First-principles data

HfO4Zr in Pc, #7, Y-Al pair (Y_{Hf}–Al_{Zr}), polar orthorhombic phase, Hf and Zr in alternate (001) planes, charge -1, spin 1/2, about C1 symmetry, nucleus: Zr with 7 O at 2.02 to 2.40 Å, 2.4 Å from the atom with the most spin / PBEsol on HSE06 geometries (remark: this charge is never the stable one; the isotropic part lacks core polarization) / axial hyperfine parameter b of ⁹¹Zr (defined by A∥ = a + 2b) -0.26 MHz
monoclinic O2Zr in P21/c, #14, Si-C pair (Si_{Zr}–C_{O}), charge +3, spin 1/2, on the O site with 3 Zr at a mean 2.09 Å, about C1 symmetry, nucleus: Zr with 6 O at 2.02 to 2.26 Å and 1 C at 2.73 Å, 2.73 Å from the atom with the most spin / PBEsol on HSE06 geometries (remark: the isotropic part lacks core polarization) / axial hyperfine parameter b of ⁹¹Zr (defined by A∥ = a + 2b) -5.95 MHz
O4SiZr in I41/amd, #141, H-vacancy pair (H_{i}–V_{O}), charge 0, spin 1/2, about Cs symmetry, nucleus: Zr with 7 O at 2.09 to 2.30 Å and 1 H at 2.36 Å, 3.76 Å from the atom with the most spin / PBEsol on HSE06 geometries (remark: hardly checked against measurements for such a metal; this charge is never the stable one; the orbital term is left out, and may be large; the isotropic part lacks core polarization) / axial hyperfine parameter b of ⁹¹Zr (defined by A∥ = a + 2b) 8.90 MHz
α-Al2O3 in R-3c, #167, Zr-La pair (Zr_{Al}–La_{Al}), charge +2, spin 1/2, about C1 symmetry, nucleus: Zr with 6 O at 2.00 to 2.10 Å, part of the defect, 5.41 Å from the atom with the most spin / r2SCAN on HSE06 geometries (remark: the isotropic part lacks core polarization; in a test radical the isotropic part was over 25% off the all-electron value) / axial hyperfine parameter b of ⁹¹Zr (defined by A∥ = a + 2b) -0.05 MHz